DFT results

Formula; Symmetry; System; Theory; Remark; Result
D019 WIr₃; -; ruthenium substitutional on iridium (RuIr), 1 in every 18 substituted; DFT-r2SCAN; -; mean density of states in a window of roughly ±0.4 eV centred on EF 0.506 states/eV per atom
Sr₃Cr₂O₈; #166; -; HLE17; -; "mean density of states in a window of roughly ±0.4 eV centred on EF 0.389 states/eV per atom; spin polarisation near the Fermi level 100 %; largest local spin magnetic moment μ_spin 1.109 Bohr magnetons"
HfTiNi₂Cu₂Ga₂; #115; neutral missing copper atom (VCu), calculated in a cell of 32 atoms; HISS; -; mean density of states in a window of roughly ±0.4 eV centred on EF 0.317 states/eV per atom
GaAl₃N₂As₂; #6; zinc substitutional on aluminum (ZnAl) (site 1 of 3), 1 in every 12 substituted; DFT-r2SCAN; doubtful; mean density of states in a window of roughly ±0.4 eV centred on EF 0.112 states/eV per atom